Calculated properties

A15 Zr3Au [No. 223], (110)-plane biaxial strain: +1%
functional: DFT (PBE)
crystal density: 9.178 g/cm^3
mean NN distance: 2.843 Å
minimum distance from Zr to its nearest neighbors: 2.762 Å
longest Zr–neighbour distance in the first coordination sphere: 3.422 Å
(110) out-of-plane strain: -0.929 %

HfRu5N6 [No. 187]
functional: r2SCAN meta-GGA
crystal density: 7.876 g/cm^3
mean NN distance: 1.971 Å
unit cell dimension a: 3.217 Å
lattice constant c: 18.07 Å
mean distance between the ruthenium site and the 6 closest atoms: 2.452 Å